crystal & symmetry & functional & result \\
\hline
Sc$_4$BSeS$_2$ & I$\bar{4}$m2 & r2SCAN & plasma frequency ω$_p$ 3.41 eV; RMS Fermi velocity 5.69 ×10⁵ m/s; bulk resistivity × electron mean free path 24.3 ×10⁻¹⁶ Ω m²; smallest principal plasma frequency 2.92 eV; highest plasma frequency ω$_p$ in any direction 3.64 eV; ρλ product along the best axis 22.4 ×10⁻¹⁶ Ω m² \\
MgPtSn$_2$ & P2$_1$/m & r2SCAN & plasma frequency ω$_p$ 4.71 eV; RMS Fermi velocity 7.86 ×10⁵ m/s; bulk resistivity × electron mean free path 18.8 ×10⁻¹⁶ Ω m²; smallest principal plasma frequency 3.79 eV; highest plasma frequency ω$_p$ in any direction 5.17 eV; ρλ product along the best axis 15.9 ×10⁻¹⁶ Ω m² \\
Li$_4$Ba$_2$TlBi$_3$ & P$\bar{4}$m2 & r²SCAN+rVV10 & plasma frequency ω$_p$ 2.90 eV; RMS Fermi velocity 4.97 ×10⁵ m/s; bulk resistivity × electron mean free path 32.4 ×10⁻¹⁶ Ω m²; smallest principal plasma frequency 1.10 eV; highest plasma frequency ω$_p$ in any direction 3.46 eV; ρλ product along the best axis 23.4 ×10⁻¹⁶ Ω m² \\
V$_6$WGe & Pm$\bar{3}$ & r2SCAN & plasma frequency ω$_p$ 2.26 eV; RMS Fermi velocity 2.01 ×10⁵ m/s; bulk resistivity × electron mean free path 20.3 ×10⁻¹⁶ Ω m² \\
BaMg$_4$AgIn$_2$ & R$\bar{3}$m & r2SCAN & plasma frequency ω$_p$ 3.69 eV; RMS Fermi velocity 6.57 ×10⁵ m/s; bulk resistivity × electron mean free path 25.0 ×10⁻¹⁶ Ω m²; smallest principal plasma frequency 2.87 eV; highest plasma frequency ω$_p$ in any direction 4.04 eV; ρλ product along the best axis 21.3 ×10⁻¹⁶ Ω m² \\
AcIrAsO & P4/nmm & r2SCAN & plasma frequency ω$_p$ 3.14 eV; RMS Fermi velocity 4.98 ×10⁵ m/s; bulk resistivity × electron mean free path 25.1 ×10⁻¹⁶ Ω m²; smallest principal plasma frequency 0.76 eV; highest plasma frequency ω$_p$ in any direction 3.81 eV; ρλ product along the best axis 17.2 ×10⁻¹⁶ Ω m² \\
Ni8RhIr2 & C2/m & r2SCAN & plasma frequency ω$_p$ 4.17 eV; RMS Fermi velocity 2.75 ×10⁵ m/s; bulk resistivity × electron mean free path 9.30 ×10⁻¹⁶ Ω m²; smallest principal plasma frequency 3.90 eV; highest plasma frequency ω$_p$ in any direction 4.33 eV; ρλ product along the best axis 8.07 ×10⁻¹⁶ Ω m² \\
Zr$_2$NiPd & Amm2 & r2SCAN & plasma frequency ω$_p$ 3.57 eV; RMS Fermi velocity 4.10 ×10⁵ m/s; bulk resistivity × electron mean free path 16.6 ×10⁻¹⁶ Ω m²; smallest principal plasma frequency 3.16 eV; highest plasma frequency ω$_p$ in any direction 3.98 eV; ρλ product along the best axis 13.1 ×10⁻¹⁶ Ω m² \\
ordered TiTa$_{2.5}$Nb$_{0.5}$ & I4/mmm & r2SCAN & plasma frequency ω$_p$ 5.89 eV; RMS Fermi velocity 4.13 ×10⁵ m/s; bulk resistivity × electron mean free path 6.31 ×10⁻¹⁶ Ω m²; smallest principal plasma frequency 5.80 eV; highest plasma frequency ω$_p$ in any direction 6.05 eV; ρλ product along the best axis 6.18 ×10⁻¹⁶ Ω m² \\
MgMnNi4 & F-43m, #216 & r2SCAN & plasma frequency ω$_p$ 4.45 eV; RMS Fermi velocity 3.47 ×10⁵ m/s; bulk resistivity × electron mean free path 11.9 ×10⁻¹⁶ Ω m²; spin polarisation of the current 65 % \\
FeNiPt$_2$ & I4/mmm & r2SCAN & plasma frequency ω$_p$ 6.03 eV; RMS Fermi velocity 4.69 ×10⁵ m/s; bulk resistivity × electron mean free path 8.73 ×10⁻¹⁶ Ω m²; smallest principal plasma frequency 6.00 eV; highest plasma frequency ω$_p$ in any direction 6.04 eV; ρλ product along the best axis 7.94 ×10⁻¹⁶ Ω m² \\
Y2Mg3Cu4 & C2/m & r2SCAN & plasma frequency ω$_p$ 3.99 eV; RMS Fermi velocity 4.66 ×10⁵ m/s; bulk resistivity × electron mean free path 16.0 ×10⁻¹⁶ Ω m²; smallest principal plasma frequency 3.46 eV; highest plasma frequency ω$_p$ in any direction 4.69 eV; ρλ product along the best axis 12.6 ×10⁻¹⁶ Ω m² \\
HfMnRh$_2$ & P4/mmm & r2SCAN & plasma frequency ω$_p$ 3.97 eV; RMS Fermi velocity 6.10 ×10⁵ m/s; bulk resistivity × electron mean free path 20.7 ×10⁻¹⁶ Ω m²; smallest principal plasma frequency 3.36 eV; highest plasma frequency ω$_p$ in any direction 4.96 eV; ρλ product along the best axis 12.5 ×10⁻¹⁶ Ω m² \\
V3FeRu4 & R-3m & r2SCAN & plasma frequency ω$_p$ 3.27 eV; RMS Fermi velocity 2.65 ×10⁵ m/s; bulk resistivity × electron mean free path 13.9 ×10⁻¹⁶ Ω m²; smallest principal plasma frequency 3.11 eV; highest plasma frequency ω$_p$ in any direction 3.34 eV; ρλ product along the best axis 13.2 ×10⁻¹⁶ Ω m² \\
Heusler Ru$_2$TiAl & - & r2SCAN & plasma frequency ω$_p$ 4.86 eV; RMS Fermi velocity 3.77 ×10⁵ m/s; bulk resistivity × electron mean free path 8.32 ×10⁻¹⁶ Ω m² \\
KAgScTe$_3$ & P2$_1$/m & r²SCAN+rVV10 & plasma frequency ω$_p$ 2.28 eV; RMS Fermi velocity 4.77 ×10⁵ m/s; bulk resistivity × electron mean free path 46.6 ×10⁻¹⁶ Ω m²; smallest principal plasma frequency 0.34 eV; highest plasma frequency ω$_p$ in any direction 3.20 eV; ρλ product along the best axis 23.8 ×10⁻¹⁶ Ω m² \\
Ta$_3$WSeS$_7$ & R3m & r²SCAN+rVV10 & plasma frequency ω$_p$ 2.14 eV; RMS Fermi velocity 2.68 ×10⁵ m/s; bulk resistivity × electron mean free path 31.7 ×10⁻¹⁶ Ω m²; smallest principal plasma frequency 0.51 eV; highest plasma frequency ω$_p$ in any direction 2.60 eV; ρλ product along the best axis 21.6 ×10⁻¹⁶ Ω m² \\
ScZr$_2$Ru & P4mm & r2SCAN & plasma frequency ω$_p$ 3.23 eV; RMS Fermi velocity 3.48 ×10⁵ m/s; bulk resistivity × electron mean free path 17.6 ×10⁻¹⁶ Ω m²; smallest principal plasma frequency 2.46 eV; highest plasma frequency ω$_p$ in any direction 3.55 eV; ρλ product along the best axis 14.8 ×10⁻¹⁶ Ω m² \\
ordered Y$_3$AsTe$_{1.5}$Se$_{0.5}$ & C2/m & r²SCAN+rVV10 & plasma frequency ω$_p$ 3.37 eV; RMS Fermi velocity 5.65 ×10⁵ m/s; bulk resistivity × electron mean free path 25.6 ×10⁻¹⁶ Ω m²; smallest principal plasma frequency 2.64 eV; highest plasma frequency ω$_p$ in any direction 3.76 eV; ρλ product along the best axis 21.1 ×10⁻¹⁶ Ω m² \\
NiPdCu$_3$ & P$\bar{1}$ & r2SCAN & plasma frequency ω$_p$ 4.13 eV; RMS Fermi velocity 4.09 ×10⁵ m/s; bulk resistivity × electron mean free path 13.4 ×10⁻¹⁶ Ω m²; smallest principal plasma frequency 3.33 eV; highest plasma frequency ω$_p$ in any direction 4.83 eV; ρλ product along the best axis 10.5 ×10⁻¹⁶ Ω m² \\
Ir$_3$Cu & R$\bar{3}$m & r2SCAN & plasma frequency ω$_p$ 7.61 eV; RMS Fermi velocity 6.66 ×10⁵ m/s; bulk resistivity × electron mean free path 5.95 ×10⁻¹⁶ Ω m²; smallest principal plasma frequency 6.13 eV; highest plasma frequency ω$_p$ in any direction 8.25 eV; ρλ product along the best axis 5.09 ×10⁻¹⁶ Ω m² \\
LaMgPdZn2 & Imm2, #44 & r2SCAN & plasma frequency ω$_p$ 5.22 eV; RMS Fermi velocity 6.07 ×10⁵ m/s; bulk resistivity × electron mean free path 11.3 ×10⁻¹⁶ Ω m²; smallest principal plasma frequency 4.90 eV; highest plasma frequency ω$_p$ in any direction 5.45 eV; ρλ product along the best axis 10.1 ×10⁻¹⁶ Ω m² \\
Cu$_5$ZnP & P4/mmm & r2SCAN & plasma frequency ω$_p$ 6.57 eV; RMS Fermi velocity 8.03 ×10⁵ m/s; bulk resistivity × electron mean free path 9.45 ×10⁻¹⁶ Ω m²; smallest principal plasma frequency 6.50 eV; highest plasma frequency ω$_p$ in any direction 6.72 eV; ρλ product along the best axis 9.42 ×10⁻¹⁶ Ω m² \\
TiNbTe$_4$ & C2/m & r²SCAN+rVV10 & plasma frequency ω$_p$ 3.27 eV; RMS Fermi velocity 4.41 ×10⁵ m/s; bulk resistivity × electron mean free path 21.2 ×10⁻¹⁶ Ω m²; smallest principal plasma frequency 1.60 eV; highest plasma frequency ω$_p$ in any direction 4.03 eV; ρλ product along the best axis 14.6 ×10⁻¹⁶ Ω m² \\
La6BiSb2As3 & C2/m & r²SCAN+rVV10 & plasma frequency ω$_p$ 0.97 eV; RMS Fermi velocity 4.04 ×10⁵ m/s; bulk resistivity × electron mean free path 220 ×10⁻¹⁶ Ω m²; smallest principal plasma frequency 0.92 eV; highest plasma frequency ω$_p$ in any direction 1.01 eV; ρλ product along the best axis 208 ×10⁻¹⁶ Ω m² \\
Rh$_2$Pt & P$\bar{3}$m1 & r2SCAN & plasma frequency ω$_p$ 8.32 eV; RMS Fermi velocity 5.00 ×10⁵ m/s; bulk resistivity × electron mean free path 3.84 ×10⁻¹⁶ Ω m²; smallest principal plasma frequency 7.54 eV; highest plasma frequency ω$_p$ in any direction 8.69 eV; ρλ product along the best axis 3.59 ×10⁻¹⁶ Ω m² \\
ScNiPb & P$\bar{6}$2m & r2SCAN & plasma frequency ω$_p$ 2.95 eV; RMS Fermi velocity 4.73 ×10⁵ m/s; bulk resistivity × electron mean free path 27.8 ×10⁻¹⁶ Ω m²; smallest principal plasma frequency 1.09 eV; highest plasma frequency ω$_p$ in any direction 4.88 eV; ρλ product along the best axis 10.6 ×10⁻¹⁶ Ω m² \\
Mn$_2$WGe & I4/mmm & r2SCAN & plasma frequency ω$_p$ 3.26 eV; RMS Fermi velocity 3.61 ×10⁵ m/s; bulk resistivity × electron mean free path 17.3 ×10⁻¹⁶ Ω m²; smallest principal plasma frequency 3.15 eV; highest plasma frequency ω$_p$ in any direction 3.48 eV; ρλ product along the best axis 15.1 ×10⁻¹⁶ Ω m² \\
BaAg$_2$Bi$_2$ & I4/mmm & r²SCAN+rVV10 & plasma frequency ω$_p$ 3.04 eV; RMS Fermi velocity 4.80 ×10⁵ m/s; bulk resistivity × electron mean free path 28.7 ×10⁻¹⁶ Ω m²; smallest principal plasma frequency 2.79 eV; highest plasma frequency ω$_p$ in any direction 3.16 eV; ρλ product along the best axis 28.5 ×10⁻¹⁶ Ω m² \\
NiPt$_2$Au & P4mm & r2SCAN & plasma frequency ω$_p$ 6.27 eV; RMS Fermi velocity 5.43 ×10⁵ m/s; bulk resistivity × electron mean free path 8.10 ×10⁻¹⁶ Ω m²; smallest principal plasma frequency 5.60 eV; highest plasma frequency ω$_p$ in any direction 6.59 eV; ρλ product along the best axis 7.17 ×10⁻¹⁶ Ω m² \\
La$_2$Pd$_3$Sb & P6$_3$/mmc & r2SCAN & plasma frequency ω$_p$ 2.10 eV; RMS Fermi velocity 4.00 ×10⁵ m/s; bulk resistivity × electron mean free path 44.9 ×10⁻¹⁶ Ω m²; smallest principal plasma frequency 0.50 eV; highest plasma frequency ω$_p$ in any direction 2.55 eV; ρλ product along the best axis 30.8 ×10⁻¹⁶ Ω m² \\
Eu$_2$As$_2$O$_7$ & P1 & r2SCAN & plasma frequency ω$_p$ 0.15 eV; RMS Fermi velocity 0.09 ×10⁵ m/s; bulk resistivity × electron mean free path 217 ×10⁻¹⁶ Ω m²; smallest principal plasma frequency 0.11 eV; highest plasma frequency ω$_p$ in any direction 0.16 eV; ρλ product along the best axis 179 ×10⁻¹⁶ Ω m² \\